Simulation summary

| Compound | Case | Theory | E_mix (reference: ZrTaSnS6 and ZrTaSnSe6 sheets of the same type) [meV per atom] |
|---|---|---|---|
| ZrTaSnSe4S2 | two-dimensional crystal | MACE-MPA-0 (machine-learned potential) | -3.475 |